First-principles data

r2SCAN+rVV10 predicts that Ta–Bi–Ti–O glass (18.6 at.% Ta, 10.9 at.% Bi, 2.6 at.% Ti and 67.9 at.% O) (remark: a learned potential made the glass) has a material density of 7.71 g/cm3.
r2SCAN+rVV10 gives Si–Y–O glass (22.4 at.% Si, 13.1 at.% Y and 64.5 at.% O) (remark: a learned potential made the glass) a material density of 3.448 g/cm3, a Young's modulus of elasticity of 77.860 GPa, an average cation coordination number of 4.907, an average bond length of 1.962 Å and an energy of formation of -3.289 eV atom⁻¹.
r2SCAN+rVV10 predicts that GaSbTeSe glass (atomic ratio Ga:Sb:Te:Se = 20:21:10:49) (remark: a learned potential made the glass) has a material density of 5.069 g/cm3, a Young's modulus of elasticity of 24.693 GPa, a ⟨CN⟩ of 2.880, an average bond length of 2.573 Å and an energy of formation of -0.359 eV atom⁻¹.
r2SCAN gives glassy CoFeB (atomic ratio Co:Fe:B = 83:7:10) (remark: a learned potential made the glass) a material density of 8.563 g/cm3, a ⟨CN⟩ of 12.365, an average bond length of 2.458 Å and an energy of formation of 0.071 eV atom⁻¹.